Computed values

thermal ALD of Ir on Ir(100) from Ir(CH2CHCHCH2)Cp, then H2O, doses: 10 Pa for 2 s then 100 Pa for 10 s, with 5 s purges by a mean-field microkinetic model on r2SCAN+rVV10//rev-vdW-DF2 (worse than guessing on published processes) (remark: this model missed its lab check; the model has no sink for the precursor's carbon, so any that stays limits growth; self-limited growth) => net Ir gain per ALD cycle at a substrate temperature of 300 °C 1.7 atoms/nm², net Ir gain per ALD cycle at a substrate temperature of 400 °C 1.9 atoms/nm²